[DFT-r2SCAN] CsMnInCl6 (P312), (11-20) surface, 9.8 Å film: surface energy γ = 0.20 J/m^2
[DFT-PBEsol] triclinic Pt₇Cu₄ intermetallic (P1̄, No. 2), (010) surface, 4.6 Å thick: surface energy γ = 2.19 J/m^2